Sn$_2$GePb (P$\bar{6}$m2), +0.8% biaxial strain in the (10-10) plane
functional: PBEsol
mean density of states in a window of roughly ±0.2 eV centred on E$_F$: 0.197 states/eV per atom
strain energy: 0.818 meV/atom
average of the two in-plane principal stresses (tension taken as positive): 0.588 GPa

W (Fd$\bar{3}$m), +2.25% biaxial strain in the (001) plane
functional: vdW-DF3-opt2
mean density of states in a window of roughly ±0.2 eV centred on E$_F$: 1.220 states/eV per atom
strain energy: 6.269 meV/atom
average of the two in-plane principal stresses (tension taken as positive): 3.520 GPa

ZrMo$_2$Se$_4$Te$_2$ (Cm)
functional: rVV10
mean density of states in a window of roughly ±0.2 eV centred on E$_F$: 0.539 states/eV per atom

calcium nickel arsenide Ca$_2$Ni$_3$As (R$\bar{3}$m)
functional: HSE06
mean density of states in a window of roughly ±0.2 eV centred on E$_F$: 0.371 states/eV per atom

α-Ta2C (P-3m1), +3% biaxial strain in the (11-20) plane, other dimensions held
functional: vdW-DF-C09
mean density of states in a window of roughly ±0.2 eV centred on E$_F$: 0.249 states/eV per atom

lutetium bismuth oxide LuBiO$_2$ (R$\bar{3}$m)
functional: vdW-DF-C09
mean density of states in a window of roughly ±0.2 eV centred on E$_F$: 0.123 states/eV per atom

manganese ruthenium silicide MnRu$_5$Si$_4$ (P4/mmm)
functional: PBEsol
remark: not the ground state
mean density of states in a window of roughly ±0.2 eV centred on E$_F$: 0.366 states/eV per atom
G$_{Hill}$: 116.2 GPa
Young's modulus (Voigt–Reuss–Hill average): 304.1 GPa
elastic stiffness c11: 492.4 GPa
elastic stiffness c12: 155.6 GPa
elastic stiffness c13: 156.7 GPa

strontium rhodium hydride SrRhH$_6$ (R$\bar{3}$m)
functional: HSE06
mean density of states in a window of roughly ±0.2 eV centred on E$_F$: 0.303 states/eV per atom

RuNi$_2$Ga intermetallic (P4/mmm), on the lattice of FeNi2Ga
functional: HSE06
mean density of states in a window of roughly ±0.2 eV centred on E$_F$: 0.320 states/eV per atom
spin polarisation near the Fermi level: -32.25 %

BaAu$_4$Bi$_4$ intermetallic (I4/m), on the lattice of CaAu4Bi4
functional: rMS-RPBEl
mean density of states in a window of roughly ±0.2 eV centred on E$_F$: 0.343 states/eV per atom

scandium telluride ScTe (P6$_3$/mmc), +1.5% biaxial strain in the (10-10) plane, other dimensions held
functional: rSCAN
mean density of states in a window of roughly ±0.2 eV centred on E$_F$: 0.629 states/eV per atom

Mn$_3$Ni intermetallic (I4/mmm)
functional: PBEsol+SOC
mean density of states in a window of roughly ±0.2 eV centred on E$_F$: 0.888 states/eV per atom
largest local spin magnetic moment μ$_{spin}$: 1.746 μB
maximum absolute m$_{orb}$ over all atomic sites: 0.013 μB

lithium iridium copper oxide LiIr$_2$CuO$_6$ (R3)
functional: LAK
mean density of states in a window of roughly ±0.2 eV centred on E$_F$: 0.549 states/eV per atom

ScPtCuAl intermetallic (F$\bar{4}$3m)
functional: r2SCAN+D3(BJ)-ATM
mean density of states in a window of roughly ±0.2 eV centred on E$_F$: 0.437 states/eV per atom
Fermi-surface average of v$_F$: 5.921 10⁵ m/s

Ta$_2$RuPt intermetallic (Cmmm)
functional: r²SCAN
mean density of states in a window of roughly ±0.2 eV centred on E$_F$: 0.501 states/eV per atom

yttrium iridium boride YIr$_2$B$_2$ (Fddd)
functional: v2-sregTM
mean density of states in a window of roughly ±0.2 eV centred on E$_F$: 0.465 states/eV per atom